DFT results

- InAgSe2 [R-3m, #166], indium-site gold (Au_In), 1/7 substitution: DFT-PBEsol ΔE_sub 1.3 eV
- Pt3Fe2 [Fdd2, #43]: DFT-r2SCAN density of electronic states g(E) within roughly 0.2 eV on either side of the Fermi level 0.634 states/eV per atom, electron spin polarization in an energy window around EF -49.41 %, highest spin magnetic moment among all atomic sites 3.288 Bohr magnetons
- SnThI6 [P-31c, #163], thorium-site zirconium (Zr_Th), 1/4 substitution: DFT-r2SCAN ΔE_sub 1.8 eV
- NiBaO3 [P63mc, #186], nickel-site rhodium (Rh_Ni), 1/6 substitution: DFT-r2SCAN (remark: doubtful) net spin magnetic moment per cell 1 Bohr magnetons, highest spin magnetic moment among all atomic sites 0.609 Bohr magnetons
- Mn2VSe3 [Pm, #6], neutral selenium vacancy (Vac_Se) (next to 3 Mn and 1 V), 24-atom simulation cell: HISS calculated widest band gap in the vicinity of the Fermi level 0.839 eV, calculated E_gap (HOMO-LUMO) 0.839 eV, net spin magnetic moment per cell 0.000 Bohr magnetons, highest spin magnetic moment among all atomic sites 4.460 Bohr magnetons
- angelellite (Fe4As2O11) [P-1], neutral O vacancy (site 2 of 6), 34-atom cell: DFT-PBEsol (remark: not the ground state; doubtful: the moment doesn't fit the electron count, so bands are partly filled on this k-mesh) density of electronic states g(E) within roughly 0.4 eV on either side of the Fermi level 0.477 states/eV per atom, electron spin polarization in an energy window around EF -42.45 %, net spin magnetic moment per cell 35.52 Bohr magnetons, highest spin magnetic moment among all atomic sites 3.778 Bohr magnetons
- Rh3IrCa2 [R-3m, #166], neutral iridium vacancy (V_Ir), 24-atom simulation cell: revTPSS (remark: doubtful: the average over energy may be far from the value at the Fermi level itself, and can even change the other way) density of electronic states g(E) within roughly 0.4 eV on either side of the Fermi level 0.981 states/eV per atom
- Al3B2As5 [R3m, #160]: PET-OMAD-S (machine-learned potential) average volume per atom 19 Å^3/atom
- RhClI2 [C2/m], sheet, 1 layer: DFT-r2SCAN VBM depth below vacuum 6.0 eV
- BiAgRb2Cl6 [I4/m, #87], (100) slab, film 3.7 angstroms in thickness: HISS calculated minimum direct energy gap 1.296 eV
- gamma-InSe [R3m], Ir substituting for Se (site 1 of 2), 25% Ir: HSE06+D3(BJ) calculated E_gap (HOMO-LUMO) 0.000 eV
- Bi5AuCa8 [I-4, #82]: DFT-r2SCAN unit cell dimension a 9.585 Å, unit-cell parameter c 9.605 Å